Calculated properties

Task: estimate the PBEsol (partly with r2SCAN force constants) + T-matrix and Boltzmann transport result for Se on C's site in 4H-SiC [P63mc] (4H polytype, hexagonal (h) C site, charge +2, no free-carrier scattering, 1e20 defects/cm³, averaged over directions) (remark: the same calculation in r2SCAN missed its lab check on dopants that give free carriers).
Answer: lattice thermal conductivity at 300 K (with only the defect's mass change) 183 W/(m K)